1. La4Ag2N (P21/m, monoclinic): r²SCAN heat of formation -0.55 eV atom⁻¹
2. Mg4NiPt2 (R-3m, rhombohedral): r²SCAN heat of formation -0.59 eV atom⁻¹
3. La3Rh4Zn7 (C2/m, monoclinic): r²SCAN heat of formation -0.56 eV atom⁻¹
4. Ag2Po (silver polonide) (P21/c, monoclinic): r²SCAN heat of formation 0.00 eV atom⁻¹
5. CuMoO4 (P21/c): r²SCAN heat of formation -1.65 eV atom⁻¹ [lab value: CuMoO4 (P-1): formation enthalpy = -1.63 eV/atom (298 K)]
6. KCaZnF6 (Imma): r²SCAN heat of formation -2.96 eV atom⁻¹
7. GeO2 (germanium dioxide) (C2221, orthorhombic): r²SCAN heat of formation -1.72 eV atom⁻¹ [lab value: GeO2 (amorphous): formation enthalpy = -128.4 kcal/mol, or -1.856 eV/atom (298 K)]
8. Lu13Ni6In (R-3m, rhombohedral): r²SCAN heat of formation -0.36 eV atom⁻¹
9. MnGa2Cl4 (Pbam): r2SCAN+U+rVV10 heat of formation -1.10 eV atom⁻¹
10. RaCdOTe (P63mc, hexagonal): r2SCAN+rVV10 heat of formation -1.69 eV atom⁻¹
11. Ti4Nb2Sn3C3 (C2/c, monoclinic): r²SCAN heat of formation -0.70 eV atom⁻¹
12. Nb3Ge (niobium-germanium) (P42/n, tetragonal): r²SCAN heat of formation -0.38 eV atom⁻¹
13. Sr6Bi2NSe (P21/c, monoclinic): r2SCAN+rVV10 heat of formation -1.22 eV atom⁻¹
14. FePt2Au (R-3m, rhombohedral): r²SCAN heat of formation -0.15 eV atom⁻¹
15. VRhPd (I4mm, tetragonal): r²SCAN heat of formation -0.30 eV atom⁻¹
16. C12H14N2O6S (C2/c): r2SCAN+rVV10 heat of formation -0.36 eV atom⁻¹